DFT results

* (100)-oriented tetragonal LaAl₄ surface (#139), 4.3 Å film: GGA-PBE calculated Eg 0.00 eV
* rhombohedral ordered AlAs₀.₅Sb₀.₅ (#160): GGA-PBE elastic constant C13 28.83 GPa, elastic constant C33 115.4 GPa, elastic constant C44 29.50 GPa, Poisson's ratio (Hill) 0.254, HV (empirical estimate) 5.020 GPa, longitudinal wave speed cL in a polycrystal 5.091 km/s
* TiGeSi, (010) film, about 9 Å thick (on the ordered crystal's own axes), with Pd for the outermost Ge: GGA-PBEsol calculated Eg 0.00 eV
* orthorhombic PNbO₄ (#65): r²SCAN calculated Eg 0.00 eV